r2SCAN+rVV10 predicts that a freestanding (111)-oriented ZrO$_{2}$ thin film 5 cation layers thick, cut from the ferroelectric orthorhombic Pca2_1 phase (polar axis c, at +1.5% biaxial strain, bare) (remark: not checked against measurements) has a mean bond length of O bound to 2 cations (at the polarization's positive face) of 2.03 Å, a mean Bader charge of O bound to 2 cations (at the polarization's positive face) of -1.29 e, a mean bond length of O bound to 3 cations (at the polarization's positive face) of 2.16 Å, a mean Bader charge of O bound to 3 cations (at the polarization's positive face) of -1.34 e, a mean bond length of O bound to 4 cations (at the polarization's positive face) of 2.20 Å and a mean Bader charge of O bound to 4 cations (at the polarization's positive face) of -1.35 e.
r2SCAN+rVV10 predicts that an isolated slab with 3 metal-atom layers built from bulk P21/c HfO$_{2}$ in the (100) orientation (bare) (remark: not checked against measurements; it may have no barrier to the lower form; only metastable) has a mean bond length of O bound to 2 cations (at the face with the lower vacuum level) of 1.98 Å, a mean Bader charge of O bound to 2 cations (at the face with the lower vacuum level) of -1.27 e, a mean bond length of O bound to 3 cations (at the face with the lower vacuum level) of 2.15 Å and a mean Bader charge of O bound to 3 cations (at the face with the lower vacuum level) of -1.35 e.
r2SCAN+rVV10 gives an isolated slab with 10 metal-atom layers built from bulk P21/c Hf$_{0.5}$Zr$_{0.5}$O$_{2}$ in the (110) orientation (Hf and Zr in alternate planes, bare) (remark: not checked against measurements) a mean bond length of O bound to 2 cations (at the face with the higher vacuum level) of 1.98 Å, a mean Bader charge of O bound to 2 cations (at the face with the higher vacuum level) of -1.25 e, a mean bond length of O bound to 3 cations (at the face with the higher vacuum level) of 2.11 Å and a mean Bader charge of O bound to 3 cations (at the face with the higher vacuum level) of -1.31 e.